Computed values

Cs3Re2OF10 in I4/mmm by DFT-r2SCAN → 2p-projected electron count per F site in the occupied bands 5.6, DOS-weighted average of E − E_VBM over occupied F 2p states -5.20 eV
Ba2Cr2Ti4O13 in C2/m by DFT-HSE06 → largest absolute integrated magnetization in any Cr atomic sphere 2.38 Bohr magnetons
V2GaGe2 in Cmce by DFT-r2SCAN → largest sphere-integrated spin magnetisation 0.59 Bohr magnetons
C₂₄H₃₆N₂O₆S₂ in #2 by r²SCAN+rVV10 shifted to the HSE06 gap → direct optical absorption onset E_onset at 1 μm⁻¹ 2.95 eV, calculated onset–gap separation (E_onset − E_gap) 0.01 eV, direct optical absorption onset E_onset at 10 μm⁻¹ 2.95 eV, α at 589 nm (direct transitions only) 0.00 per μm, ideal PCE at 0.5 μm absorber thickness (direct transitions only) 2.5 %
clinoenstatite (MgSiO₃) in #14 by DFT-r2SCAN → band gap E_g neglecting spin-orbit coupling (r2SCAN) 5.64 eV [experiment: MgSiO3 (enstatite, Pbca): band gap = 8.8 eV (300 K, normal-incidence specular reflectance)]
Na₂Li₂CoTeO₆ in #5 by r²SCAN+U → CBM effective mass 0.57 mₑ
intermetallic HfZn₃ in #194 by DFT-r2SCAN → imaginary part of the dielectric constant due to interband transitions at 0.5 eV 33, imaginary part of the dielectric constant due to interband transitions at 0.75 eV 30, imaginary part of the dielectric constant due to interband transitions at 1 eV 35, imaginary part of the dielectric constant due to interband transitions at 1.25 eV 32, imaginary part of the dielectric constant due to interband transitions at 1.5 eV 24, imaginary part of the dielectric constant due to interband transitions at 2 eV 19
Ca₃GeO in #62 by DFT-r2SCAN → rate of change of the band gap with pressure -36.4 meV/GPa, calculated band-gap deformation potential dE_g/d ln V 2.29 eV, calculated direct-gap volume deformation potential a_V 2.29 eV, bulk modulus under hydrostatic loading 62.9 GPa
chopinite Mg₃(PO₄)₂ in #14 by DFT-r2SCAN → hole effective mass at 8° from the a* axis 3.3 mₑ, hole effective mass at 8° from the c axis 15 mₑ, hole effective mass along [010] 28 mₑ
C₃₀H₁₈CuN₂O₈Re₂S₁₀ in #2 by r²SCAN+rVV10 → mean Bader basin volume V_Bader of N 12.6 Å³, mean Bader basin volume V_Bader of H 5.8 Å³, mean Bader basin volume V_Bader of Cu 14.6 Å³, mean Bader basin volume V_Bader of Re 11.7 Å³, mean Bader basin volume V_Bader of C 10.6 Å³, mean Bader basin volume V_Bader of O 17.9 Å³
intermetallic Ca₃Pd₄Al₇ in #12 by DFT-r2SCAN → CIELAB lightness 85, a* (CIELAB colour) -1, CIE 1976 b* coordinate 4, chroma C* 4
La₂NTeF in #119 by r²SCAN shifted to the HSE06 gap → RI at 589 nm (polarization ⊥ c) 2.87, index of refraction for c-polarized light (589 nm) 2.70
alpha-ThSi₂ by DFT-r2SCAN → average net Bader charge per Th atom 1.66 e, average net Bader charge per Si atom -0.83 e
intermetallic Ca₂Cu₅Al₅ in #47 by DFT-r2SCAN → imaginary part of the dielectric constant due to interband transitions at 3 eV 12, imaginary part of the dielectric constant due to interband transitions at 5 eV 6.0
K₃Pt₂O₆ (potassium platinum oxide) in #148 by DFT-r2SCAN → modulus of the Pt atomic spin moment with SO coupling 0.00 Bohr magnetons, total spin moment M_spin with spin–orbit coupling (SOC) 0.00 μB per formula unit
ScTaCoRu in F-43m by DFT-r2SCAN → ΔH_f -0.42 eV/atom